Relaxed structures from a DFT study of the reaction CH3* → CH2* + H* on Si-terminated MnP-type RhSi(011) (axes b < a < c) precovered with 8.8 CH3 per nm²

They can include metastable forms and reference structures, such as a clean host or a free molecule. Learned potentials proposed many of the starting structures, and made any amorphous part.

A slab (C14H42Rh48Si48), relaxed in rev-vdW-DF2 with the first 48 atoms held:
152
Lattice="13.2151 0 0 -5.5688 11.9845 0 0 0 22.5" pbc="T T F"
Si 12.645 1.027 6
Si 5.431 1.414 6
Si 7.949 4.023 6
Si 0.735 4.41 6
Si 3.253 7.019 6
Si 9.255 7.406 6
Si -1.443 10.016 6
Si 4.559 10.403 6
Rh 10.353 0.718 6.726
Rh 1.421 2.201 6.726
Rh 5.657 3.714 6.726
Rh 9.94 5.197 6.726
Rh 0.961 6.71 6.726
Rh 5.244 8.194 6.726
Rh -3.735 9.707 6.726
Rh 0.548 11.19 6.726
Rh 3.475 0.243 6.992
Rh 7.711 1.756 6.992
Rh -1.221 3.239 6.992
Rh 3.015 4.752 6.992
Rh 7.298 6.235 6.992
Rh -1.681 7.748 6.992
Rh 2.602 9.231 6.992
Rh 6.838 10.744 6.992
Si 3.701 2.543 7.718
Si 9.702 2.93 7.718
Si -0.995 5.539 7.718
Si 5.006 5.926 7.718
Si 7.524 8.535 7.718
Si 0.31 8.922 7.718
Si 2.828 11.531 7.718
Si -4.386 11.918 7.718
Si 0.161 2.173 8.795
Si 6.162 2.559 8.795
Si 8.68 5.169 8.795
Si 1.466 5.556 8.795
Si 3.984 8.165 8.795
Si -3.23 8.552 8.795
Si -0.712 11.161 8.795
Si 5.289 11.548 8.795
Rh 6.848 0.35 9.521
Rh 11.084 1.863 9.521
Rh 2.152 3.346 9.521
Rh 6.388 4.859 9.521
Rh -2.544 6.343 9.521
Rh 1.692 7.856 9.521
Rh 5.975 9.339 9.521
Rh -3.004 10.852 9.521
Rh 4.238 1.39 9.692
Rh -0.461 4.387 9.703
Rh -0.96 8.897 9.745
Rh 3.352 10.374 9.749
Rh 7.556 11.899 9.741
Rh 8.433 2.917 9.759
Rh 3.739 5.909 9.758
Rh 8.044 7.379 9.762
Si 1.954 1.072 10.436
Si 9.11 0.716 10.485
Si 4.408 3.703 10.481
Si 10.468 4.065 10.458
Si -0.278 6.697 10.478
Si 5.764 7.062 10.491
Si 8.241 9.706 10.483
Si 1.079 10.057 10.462
Si 6.912 3.793 11.637
Si 9.469 6.38 11.62
Si 2.249 6.803 11.626
Si 4.81 9.408 11.648
Si -2.431 9.807 11.649
Si 5.657 0.404 11.679
Si 11.625 0.815 11.669
Si 0.934 3.373 11.663
Rh 3.34 0.147 12.129
Rh -1.377 3.139 12.154
Rh 7.608 1.606 12.332
Rh 2.873 4.58 12.294
Rh 7.198 6.052 12.33
Rh -1.803 7.567 12.302
Rh 2.525 9.062 12.319
Rh 6.765 10.599 12.341
Rh 0.696 1.113 12.376
Rh 4.957 2.618 12.428
Rh 9.214 4.125 12.429
Rh 0.294 5.615 12.442
Rh 8.822 8.599 12.43
Rh -0.162 10.089 12.386
Rh 4.092 11.599 12.427
Rh 4.543 7.122 12.45
Si -4.115 10.948 13.25
Si 9.936 1.945 13.276
Si 2.717 2.195 13.286
Si 5.122 4.921 13.311
Si -1.927 5.208 13.284
Si 0.463 7.933 13.286
Si 6.581 8.278 13.307
Si 1.81 11.263 13.295
C 1.933 5.004 14.22
C -2.645 8.028 14.249
C 6.961 2.114 14.327
H 8.607 4.525 14.338
H 0.81 5.107 14.31
C 8.034 5.492 14.254
H -3.755 8.211 14.321
C 3.332 8.589 14.266
H 3.828 7.587 14.39
C 6.266 11.192 14.354
H 12.117 0.256 14.499
H 5.907 1.838 14.533
H 7.082 3.184 14.492
H 4.065 9.347 14.549
H 2.37 5.919 14.627
H 8.708 6.278 14.601
H -2.165 8.937 14.622
H 5.182 11.101 14.565
H 2.122 4.171 14.898
H 7.581 1.582 15.049
H 7.226 5.361 14.976
H -2.484 7.206 14.95
H 2.526 8.58 15
H 6.798 10.574 15.078
C -3.873 10.897 15.142
C 10.11 1.862 15.179
C 2.752 2.054 15.191
C 5.031 4.864 15.225
C -1.88 4.99 15.186
C 0.371 7.86 15.194
C 6.557 8.228 15.218
C 1.613 11.237 15.192
H -1.478 3.978 15.337
H 3.177 1.064 15.404
H -2.798 10.951 15.367
H 11.167 1.941 15.466
H 3.984 4.704 15.5
H 6.561 7.185 15.55
H -0.564 7.364 15.467
H 1.625 10.204 15.546
H 0.657 11.692 15.492
H 9.722 0.918 15.585
H 9.568 2.695 15.649
H 7.46 8.699 15.632
H 0.328 8.868 15.628
H -4.273 9.987 15.607
H -4.362 11.766 15.604
H 1.753 2.101 15.651
H 3.401 2.8 15.666
H 5.622 4.05 15.668
H 10.351 5.042 15.673
H -1.2 5.686 15.693
H 5.336 5.811 15.688
H 1.19 7.304 15.669
H 5.684 8.725 15.659
H 2.425 11.768 15.709
